{"compound": "tetragonal Ta-Cu compound TaCu", "space_group": "P4/mmm, #123", "method": "WC", "density of states within about 0.2 eV of the Fermi energy [states/eV per atom]": 0.856, "mean Fermi velocity ⟨v_F⟩ [10⁵ m/s]": 5.136, "Drude ħω_p (rms average over x, y and z) [eV]": 7.069, "basal-plane Drude plasma energy ħω_p [eV]": 7.940, "ω_p ∥ c [eV]": 4.882, "orientationally averaged ρλ figure of merit [10⁻¹⁶ Ω m²]": 6.200}